With r2SCAN, we obtain for a (001)-oriented Cu2F8Zr surface (I222, #23) (Cu-terminated, with 2 F beneath, from the bulk band edges) a CBM depth below vacuum of 5.76 eV.

Calculations on a (101)-oriented CdMgP4Si2 surface (I-4, #82) (terminated by half a plane of Cd, with P beneath, from the bulk band edges) with HSE06 yield a CBM depth below vacuum of 3.90 eV.

Calculations on a (001)-oriented As2Cs4MnS8 surface (P-1, #2) (Cs-terminated, with MnS beneath, from the bulk band edges) with HSE06 yield a CBM depth below vacuum of 1.65 eV.

Calculations on a (010)-oriented Rb2Ni(H2P2O7)2·2H2O surface (P-1, #2) (terminated by half a plane of O, with H and O beneath, from the bulk band edges) with HSE06 yield a CBM depth below vacuum of 2.15 eV.

Calculations on a (111)-oriented CdCl4Na2 surface (Pbam, #55) (Cl-terminated, with Cl and Na beneath, from the bulk band edges) with r2SCAN yield a CBM depth below vacuum of 3.03 eV.

With HSE06, we obtain for a (110)-oriented Rb2S3 surface (Cmc21, #36) (Rb-terminated, with S and S beneath, from the bulk band edges) a CBM depth below vacuum of 1.82 eV.

Calculations on the (110) surface of AgZn2GaSe4 (I-42m) (ending in AgGaSe2 over Se, from the bulk band edges) with HSE06 yield a CBM depth below vacuum of 4.25 eV.

Calculations on the (110) surface of KH (Fm-3m) (ending in KH over KH, from the bulk band edges) with HSE06 yield a CBM depth below vacuum of 0.13 eV.

With r2SCAN, we obtain for a (112)-oriented AsBSi2 surface (I-42d, #122) (Si-terminated, with Si and BAs beneath, from the bulk band edges) a CBM depth below vacuum of 4.91 eV.

Calculations on a (10-12)-oriented AlBBaF2O3 surface (P-62c, #190) (terminated by F (out of OF), with O (out of OF) and F beneath, from the bulk band edges) with r2SCAN yield a CBM depth below vacuum of 0.71 eV.

Calculations on the (110) surface of forsterite (Mg2SiO4) (Pnma) (ending in 2 O over SiO, from the bulk band edges) with r2SCAN yield a CBM depth below vacuum of 2.71 eV.

With r2SCAN+U, we obtain for a (010)-oriented MnMoO6Sr2 surface (P21/c, #14) (O-terminated, with O beneath, from the bulk band edges) a CBM depth below vacuum of 3.80 eV.

With HSE06, we obtain for a (010)-oriented Al2Ge2O7 surface (P21/c, #14) (terminated by 2 O, with Al beneath, from the bulk band edges) a CBM depth below vacuum of 3.67 eV.

With HSE06, we obtain for a (201)-oriented LaS2 surface (Pnma, #62) (S-terminated, with S and 2 S beneath, from the bulk band edges) a CBM depth below vacuum of 3.86 eV.

Calculations on a (001)-oriented CuLuSe3Sr surface (Cmcm, #63) (terminated by half a plane of SrCuSe, with Se beneath, from the bulk band edges) with r2SCAN yield a CBM depth below vacuum of 3.39 eV.

With HSE06, we obtain for a (001)-oriented Ca2MnO8Ta2 surface (C2/c, #15) (terminated by half a plane of O, with half a plane of O, half a plane of O and O beneath, from the bulk band edges) a CBM depth below vacuum of 2.06 eV.

With r2SCAN+rVV10, we obtain for a (201)-oriented Br6K2Sn surface (P4/mnc, #128) (terminated by half a plane of Br, with half a plane of Br, half a plane of K2Br2, half a plane of Br, Sn, half a plane of Br and K2Br2 beneath, from the bulk band edges) a CBM depth below vacuum of 5.09 eV.

Calculations on a (01-12)-oriented B2O6SrTi surface (R-3, #148) (terminated by half a plane of O, with B, O, half a plane of O and SrTi beneath, from the bulk band edges) with HSE06 yield a CBM depth below vacuum of 3.55 eV.

Calculations on a (011)-oriented MoNiO4 surface (Cmcm, #63) (terminated by 3 O, with O beneath, from the bulk band edges) with r2SCAN+U yield a CBM depth below vacuum of 4.53 eV.

With r2SCAN, we obtain for the (101) surface of CsTa(PO4)2 (C2/m) (ending in O over O and 2 O, from the bulk band edges) a CBM depth below vacuum of 3.99 eV.

With HSE06, we obtain for a (010)-oriented Cl2Hg5O4 surface (Ibam, #72) (terminated by half a plane of Hg, with Cl beneath, from the bulk band edges) a CBM depth below vacuum of 5.74 eV.

Calculations on a (100)-oriented Ba2O6TeZn surface (Fm-3m, #225) (ZnTeO4-terminated, with O beneath, from the bulk band edges) with r2SCAN yield a CBM depth below vacuum of 5.22 eV.

With HSE06, we obtain for a (01-11)-oriented F6IrK2 surface (P-3m1, #164) (terminated by 2 F, with F beneath, from the bulk band edges) a CBM depth below vacuum of 5.55 eV.

With r2SCAN, we obtain for a (110)-oriented InMg2N4Sb surface (Pmn21, #31) (InN-terminated, with MgN beneath, from the bulk band edges) a CBM depth below vacuum of 3.66 eV.

With HSE06, we obtain for a (110)-oriented Cd7Te8Zn surface (F-43m, #216) (Te-terminated, with Cd4Te2 beneath, from the bulk band edges) a CBM depth below vacuum of 4.11 eV.

With HSE06, we obtain for a (001)-oriented O6Sn3W surface (C2/c, #15) (O-terminated, with Sn beneath, from the bulk band edges) a CBM depth below vacuum of 3.65 eV.

With HSE06, we obtain for a (001)-oriented CuGa3P2Se2 surface (P-4m2, #115) (terminated by half a plane of Cu, with Se beneath, from the bulk band edges) a CBM depth below vacuum of 3.62 eV.

With HSE06, we obtain for a (010)-oriented LiO8Ta3 surface (C2/c, #15) (terminated by 2 O, with 2 O and Ta beneath, from the bulk band edges) a CBM depth below vacuum of 3.93 eV.

Calculations on the (100) surface of SrCu2S2 (Pnma) (ending in half a plane of Sr over S, from the bulk band edges) with r2SCAN yield a CBM depth below vacuum of 2.17 eV.

Calculations on a (10-11)-oriented BaCaF6Mg surface (P-31c, #163) (F-terminated, with F and Ca beneath, from the bulk band edges) with HSE06 yield a CBM depth below vacuum of 0.42 eV.

Calculations on the (10-11) surface of RhBO3 (R-3c) (ending in half a plane of BO over O, from the bulk band edges) with r2SCAN yield a CBM depth below vacuum of 4.68 eV.

With r2SCAN+rVV10, we obtain for a (110)-oriented As3PSn2Zn2 surface (C2, #5) (terminated by half a plane of As, with Zn, As and Sn beneath, from the bulk band edges) a CBM depth below vacuum of 4.01 eV.